DFT results

Cu3In2CrO6 (P63/mcm)
functional: r2SCAN+U
energy of formation: -1.51 eV per atom

Zn3ZrSb8O17 (P1)
functional: hybrid DFT (HSE06)
calculated band gap: 2.79 eV

Al₆CoIr (P6̄m2, No. 187)
functional: DFT (r2SCAN)
bulk modulus: 152 GPa

Cu₂NiO₄Si (P2/m, No. 10)
functional: r2SCAN+U
net moment: 0.00 μB per atom